{"compound": "wurtzite Al0.67Sc0.33N with B on 2.08% of the cation sites", "system": "stress-free, one quasi-random Al31Sc16BN48 cell, single domain", "method": "GGA-PBEsol", "remark": "not checked against measurements", "piezoelectric coefficient e33 [C m⁻²]": 2.84, "piezoelectric coefficient e31 [C m⁻²]": -0.79, "piezoelectric coefficient e15 [C m⁻²]": -0.25, "effective thin-film piezoelectric coefficient e31,f [C m⁻²]": -2.84}
{"compound": "H interstitial in amorphous In-Ga-O (In:Ga = 2:1)", "system": "average over sites", "method": "HSE06 (relaxed in HSE06)", "remark": "a learned potential made the glass; probably too shallow; leaves out levels buried in the valence band, so may be too shallow", "filled Kohn-Sham level of H relative to the conduction band minimum, charge -1 [eV]": -1.98}
{"compound": "V_O + N near the interface of a-HfO₂ on a-In₂O₃", "system": "distance from interface 1 into the amorphous In₂O₃: 2.4 Å", "method": "HSE06 hybrid DFT", "remark": "one site in one model", "total spin magnetisation in charge state -1 [Bohr magnetons]": 0.00, "N–In bond length, the shortest bond of the N atom, in charge state -1 [Å]": 2.084, "partial charge of the nitrogen atom from intrinsic atomic orbitals, charge state -1 [e]": -0.96}
{"compound": "gas-phase Rh(NH₂)(OAc)⁺ production via e⁻ + Rh(NH₂)(OAc)₂ → Rh(NH₂)(OAc)⁺ + OAc + 2e⁻", "method": "ωB97M-V//ωB97X-D3(BJ)", "remark": "not checked against measurements", "thermochemical threshold Eth(0 K) [eV]": 11.16}
{"compound": "Fe solute at the Σ9(114)[11̄0] STGB in bcc Mo", "system": "Γ = 1/0.84 atoms/nm²", "method": "RPBE", "remark": "only its sign in r2SCAN was checked against measurements", "Rice-Wang ΔW_sep per solute, no solute migration to a better surface site after cleavage (< 0 embrittling) [eV]": 0.15}
{"compound": "gas-phase reaction HfCpCl3 + cyclo[CH2SiH2CH2SiH2] → Hf(CH2SiH2CH2SiH2(cyclo[CHCHCHCHCH]))Cl3", "system": "second reactant: a molecular model of a carbosilane ring of two Si; surface modeled: a low-k organosilicate", "method": "ωB97X-D3(BJ)", "remark": "the new group bends back onto the metal, which a surface may not allow", "Hirshfeld charge at the Hf center of the product [e]": 0.63, "Si Hirshfeld charge (reaction site, product) [e]": 0.36}
{"compound": "Si", "space_group": "Fd-3m", "system": "interstitial C at the perfect screw dislocation, Burgers vector 1/2⟨110⟩, line along ⟨110⟩, core structure: glide set, reconstructed with a double period, one defect per 15.4 Å of line", "method": "dielectric-dependent r2SCAN hybrid on r2SCAN geometries", "remark": "the same calculation in r2SCAN missed its lab check", "defect–dislocation binding energy for q = 0, positive for attraction [eV]": 2.17}
{"compound": "(101) surface of α-cristobalite SiO₂ with a single-silanol density of 4.9 nm⁻²", "system": "surface O atom (bonded to Si, and to Ta of the adsorbate; 0.3 Å below the adsorbate-free surface's top heavy atom) beside the adsorbed product of the step O-TaCl4* + H2O → O-TaCl3(OH)* + HCl (earlier: TaCl5 binds at O-H and loses Cl as HCl), θ = 0.61 nm⁻²", "method": "r2SCAN+rVV10", "remark": "the product may have lower forms", "O-Si bond distance [Å]": 1.65, "oxygen–tantalum bond distance to the adsorbate [Å]": 1.88}